HSE06+D3(BJ) run on PbCl4 (space group C2/c), at 3 GPa finished: wavenumber of the lowest-lying optical phonon at the Brillouin zone centre (negative if imaginary) = 39.58 cm-1
PET-OMat-S (machine-learned potential) run on Ga2Al2AsSb3 (space group R3m) finished: polycrystalline shear modulus in the Voigt-Reuss-Hill approximation = 29.10 GPa, polycrystalline Young's modulus (Hill) = 72.93 GPa, elastic constant C11 = 91.91 GPa, elastic constant C12 = 29.96 GPa, elastic constant C13 = 24.22 GPa, elastic constant C33 = 102.3 GPa
PBEsol run on CsAgAsCl6 (space group C2) finished: volume = 33 Å³/atom
MACE-MPA-0 (machine-learned potential) run on LaAgGaIn (space group F-43m) finished: volume = 23 Å³/atom
MACE-MPA-0 (machine-learned potential) run on GeSi8C (space group R3m) finished: wavenumber of the lowest-lying optical phonon at the Brillouin zone centre (negative if imaginary) = 66.07 cm-1
HSE06+BSE run on Ca3Hf2ZrO9 (space group Cmmm) finished: E_b (lowest direct exciton) = 0.512 eV, n(589 nm) with excitonic effects = 2.123
PET-OMat-S (machine-learned potential) run on ordered Sn0.75Si0.25O2 (space group R-3) finished: elastic constant C44 = 92.91 GPa, ν_VRH = 0.281, speed of sound (longitudinal, polycrystalline) = 7.322 km/s, aggregate shear-wave velocity V_S = 4.043 km/s, Debye temperature from elastic constants = 613.7 K
HSE06 run on PtRuCuAl (space group P42/mmc) (remark: doubtful) finished: volume = 13 Å³/atom
HSE12 run on BeTe (space group F-43m) finished: calculated minimum direct band gap = 4.768 eV [expt.: smallest direct gap 4.1 eV (298 K)]
rVV10 run on SrGe2Cl6 (space group C2/m) finished: volume = 27 Å³/atom
PET-OMAD-S (machine-learned potential) run on W5Mo4 (space group I4/mmm), -1% biaxial strain in the (100) plane (remark: without LO-TO splitting) finished: maximum zone-center phonon frequency (no LO-TO splitting) = 253 cm-1
TM run on Cs2CuPbF6 (space group Fm-3m) finished: volume = 18 Å³/atom